compound	case	functional	remark	result
initially bare a-Al2O3 with 7.2 HF adsorbed per nm²	1.11 nm² slab cell	r²SCAN+rVV10	a rebuilt layer, which a real surface needn't reach; one patch of a glass that a learned potential made	⟨q_Bader⟩, added H, CN_O = 1 0.63 e; mean H-O bond length for added H bonded to 1 O 0.972 Å
hydroxylated monoclinic HfO2(-111) (2.3 terminal + 2.3 bridging OH nm⁻²) after adsorbing 4.6 HF nm⁻²	1.31 nm² slab cell	r²SCAN+rVV10	a rebuilt layer, which a real surface needn't reach	⟨q_Bader⟩, added F, CN_Hf = 1 -0.79 e; mean F-Hf bond length for added F bonded to 1 Hf 2.088 Å
reorganized amorphous Si3N4 surface with NH2 and NH terminations after HF adsorption to a coverage of 3.4 nm⁻²	1.16 nm² slab cell	r²SCAN+rVV10	a rebuilt layer, which a real surface needn't reach; one patch of a glass that a learned potential made	⟨q_Bader⟩, added H, CN_N = 1 0.40 e; mean H-N bond length for added H bonded to 1 N 1.013 Å
Si0.5Ge0.5(100)-(2×1), with one Cl on each dimer atom, after replacing 3.3 Cl per nm² by F	1.23 nm² slab cell	r²SCAN+rVV10	one random arrangement of the alloy	⟨q_Bader⟩, added F, CN_Si = 1 -0.87 e; mean F-Si bond length for added F bonded to 1 Si 1.594 Å
S-adsorbed Al(110) (θ = 13.3 S/nm², initially adsorbate-free surface)	0.90 nm² slab cell	r²SCAN+rVV10	a rebuilt layer, which a real surface needn't reach	mean q_Bader of added S (bound to 3 Al, at least one of them > 0.6 Å above the S) -1.63 e; d_avg(S–Al) for introduced S bound to 3 Al (the highest of them more than 0.6 Å above that S) 2.319 Å
H-adsorbed Ir(100) (θ = 13.6 H/nm², initially adsorbate-free surface)	1.18 nm² slab cell	r²SCAN+rVV10	-	⟨q_Bader⟩, added H, CN_Ir = 2 -0.14 e; mean H-Ir bond length for added H bonded to 2 Ir 1.786 Å
HF-exposed hydroxylated wurtzite ZnO(0001) surface (initially 5.6 bridging OH per nm², 5.5 HF per nm² adsorbed)	1.08 nm² slab cell	r²SCAN+rVV10	a rebuilt layer, which a real surface needn't reach; the polar slab has an unscreened field	⟨q_Bader⟩, added H, CN_O = 1 0.65 e; mean H-O bond length for added H bonded to 1 O 0.989 Å
hydroxylated α-cristobalite SiO2(101) with 4.9 single silanols per nm², after adsorption of 3.7 HF per nm²	1.63 nm² slab cell	r²SCAN+rVV10	-	⟨q_Bader⟩, added H, CN_O = 1 0.63 e; mean H-O bond length for added H bonded to 1 O 0.975 Å
originally adsorbate-free Si(100) with buckled dimer rows in p(2×2) order, with 6.8 Br nm⁻² added by adsorption	1.18 nm² slab cell	r²SCAN+rVV10	-	⟨q_Bader⟩, added Br, CN_Si = 1 -0.68 e; mean Br-Si bond length for added Br bonded to 1 Si 2.221 Å
F-covered NiAl(110) at a coverage of 8.7 F atoms/nm², starting from the clean surface	0.92 nm² slab cell	r²SCAN+rVV10	a rebuilt layer, which a real surface needn't reach	⟨q_Bader⟩, added F, CN_Al = 2 -0.95 e; mean F-Al bond length for added F bonded to 2 Al 1.838 Å
Cl-covered RuAl(110) at a coverage of 1.0 Cl atoms/nm², starting from the clean surface	1.00 nm² slab cell	r²SCAN+rVV10	r2SCAN+rVV10's magnetism here may be an artefact	mean Bader charge (added Cl bonded to 1 Al and 2 Ru) -0.66 e; mean Cl-Ru bond length (added Cl bonded to 1 Al and 2 Ru) 2.491 Å; mean Cl-Al bond length (added Cl bonded to 1 Al and 2 Ru) 2.410 Å
H/NiSi(010) (coverage 10.6 atoms nm⁻², clean starting surface, Pnma cell with b shortest)	1.13 nm² slab cell	r²SCAN+rVV10	a rebuilt layer, which a real surface needn't reach; the starting surface has a lower form	⟨q_Bader⟩, added H, CN_Si = 1 -0.67 e; mean H-Si bond length for added H bonded to 1 Si 1.492 Å
initially bare Cu(110), after adsorbing 2.8 F per nm²	0.72 nm² cell	r²SCAN+rVV10	-	⟨q_Bader⟩, added F, CN_Cu = 2 -0.71 e; mean F-Cu bond length for added F bonded to 2 Cu 1.925 Å
Br-adsorbed Mo(110) (θ = 4.8 Br/nm², initially adsorbate-free surface)	0.84 nm² slab cell	r²SCAN+rVV10	-	⟨q_Bader⟩, added Br, CN_Mo = 3 -0.56 e; mean Br-Mo bond length for added Br bonded to 3 Mo 2.700 Å
monolayer MoS2 with 5.7 S per nm² replaced by Cl	1.40 nm² slab cell	r²SCAN+rVV10	a rebuilt layer, which a real surface needn't reach	⟨q_Bader⟩, added Cl, CN_Mo = 3 -0.59 e; mean Cl-Mo bond length for added Cl bonded to 3 Mo 2.528 Å
Cl-adsorbed Ag(100) (θ = 3.0 Cl/nm², initially adsorbate-free surface)	1.33 nm² slab cell	r²SCAN+rVV10	-	⟨q_Bader⟩, added Cl, CN_Ag = 4 -0.55 e; mean Cl-Ag bond length for added Cl bonded to 4 Ag 2.714 Å
Cl-covered InP(110) at a coverage of 12.2 Cl atoms/nm², starting from the clean surface	1.47 nm² slab cell	r²SCAN+rVV10	a rebuilt layer, which a real surface needn't reach	⟨q_Bader⟩, added Cl, CN_In = 2 -0.62 e; mean Cl-In bond length for added Cl bonded to 2 In 2.597 Å
restructured pre-fluorinated monoclinic ZrO2(-111) carrying F, following adsorption of 6.0 HF molecules per nm²	1.33 nm² slab cell	r²SCAN+rVV10	a rebuilt layer, which a real surface needn't reach	⟨q_Bader⟩, added F, CN_Zr = 1 -0.68 e; mean F-Zr bond length for added F bonded to 1 Zr 1.921 Å
reconstructed, initially clean β-Ga2O3(010) slab with 2 F substituted for each of 10.2 O atoms per nm²	1.37 nm² slab cell	r²SCAN+rVV10	a rebuilt layer, which a real surface needn't reach	⟨q_Bader⟩, added F, CN_Ga = 2 -0.74 e; mean F-Ga bond length for added F bonded to 2 Ga 1.915 Å
O-covered cubic TaN(100) at a coverage of 10.4 O atoms/nm², starting from the clean surface	0.77 nm² slab cell	r²SCAN+rVV10	a rebuilt layer, which a real surface needn't reach; r2SCAN+rVV10's magnetism here may be an artefact; the slab may be too thin; the starting surface has a lower form	⟨q_Bader⟩, added O, CN_Ta = 2 -1.17 e; mean O-Ta bond length for added O bonded to 2 Ta 1.953 Å
initially bare (110)-oriented rutile TiO2 after replacement of 1.7 × 10¹⁴ O atoms/cm² with 2 F per atom removed	1.15 nm² slab cell	r²SCAN+rVV10	a rebuilt layer, which a real surface needn't reach; sensitive to the slab's thickness	⟨q_Bader⟩, added F, CN_Ti = 1 -0.59 e; mean F-Ti bond length for added F bonded to 1 Ti 1.752 Å
initially bare a-InGaZnO4 with 0.9 HBr adsorbed per nm²	1.16 nm² slab cell	r²SCAN+rVV10	one patch of a glass that a learned potential made	⟨q_Bader⟩, added H, CN_O = 1 0.62 e; mean H-O bond length for added H bonded to 1 O 0.982 Å
H-adsorbed Ni(100) (θ = 25.0 H/nm², initially adsorbate-free surface)	0.96 nm² slab cell	r²SCAN+rVV10	a rebuilt layer, which a real surface needn't reach; its electronic state is in doubt	⟨q_Bader⟩, added H, CN_Ni = 3 -0.27 e; mean H-Ni bond length for added H bonded to 3 Ni 1.700 Å
MgO(100) from a bare start, with 5.7 O per nm² substituted, each by 2 Cl	1.41 nm² slab cell	r²SCAN+rVV10	a rebuilt layer, which a real surface needn't reach	⟨q_Bader⟩, added Cl, CN_Mg = 3 -0.88 e; mean Cl-Mg bond length for added Cl bonded to 3 Mg 2.547 Å
hydroxylated rutile SnO2(110), with 4.7 terminal OH and 4.7 bridging OH per nm², after adsorbing 3.1 HCl per nm²	1.29 nm² slab cell	r²SCAN+rVV10	sensitive to the slab's thickness	⟨q_Bader⟩, added Cl, CN_Sn = 1 -0.62 e; mean Cl-Sn bond length for added Cl bonded to 1 Sn 2.419 Å
H-adsorbed Pt(111) (θ = 30.0 H/nm², initially adsorbate-free surface)	0.80 nm² slab cell	r²SCAN+rVV10	a rebuilt layer, which a real surface needn't reach; r2SCAN+rVV10's magnetism here may be an artefact	⟨q_Bader⟩, added H, CN_Pt = 1 0.00 e; mean H-Pt bond length for added H bonded to 1 Pt 1.556 Å